When the vacancy-H pair (V_Ga–H_i) in zinc-blende GaAs (F-43m, No. 216) (charge 0, spin 1, about Cs symmetry, nucleus: As with 3 Ga at 2.44 to 2.46 Å, with the most spin, mean of 2 alike) is calculated with HSE06 (remark: the ground state is unsure), the ⁷⁵As nuclear quadrupole coupling constant is 80.6 MHz, the η_Q is 0.24, the Voronoi spin population of the atom is 0.446 electrons, the local s-channel spin population (PAW-sphere projection) is 0.018 electrons and the integrated p spin density inside the atomic PAW sphere is 0.230 electrons.